DFT results

With ωB97X-D3(BJ), we obtain for the gas-phase abstraction RuH2(PF3)4 + NH2 → RuH(PF3)4 + NH3 a first product's Hirshfeld charge on ruthenium of -0.03 e, a length of the newly formed N–H bond in the second product of 1.01 Å, a MBO(N–H) for the new bond in the second product of 1.00 and a Hirshfeld atomic charge of N in the second reaction product of -0.33 e.